First-principles data

Within PBEsol, the band of the Si-N stretch of NH bonded to Hf and Si (one mode per cell) at the reacting site after the step N-H* + Hf(NEtMe)4 → N-Hf(NEtMe)3* + HNEtMe on α-cristobalite SiO$_{2}$(101) at a coverage of 4.9 NH$_{2}$ nm⁻² (1.6 nm² per periodic cell) (remark: such values missed their lab check in r2SCAN+rVV10; one of several forms of this termination; the product may have lower forms) is found to have an ω$_{harm}$ of 911 cm^-1.